DFT results

Rh (fcc) sigma-3 (111)[1-10] symmetric tilt grain boundary containing B, one solute atom per 0.75 nm²; DFT-PBEsol (remark: the same calculation in r2SCAN missed its lab check); solute binding energy at the most stable site relative to an interstitial site in bulk Rh, negative if bound: 0.00 eV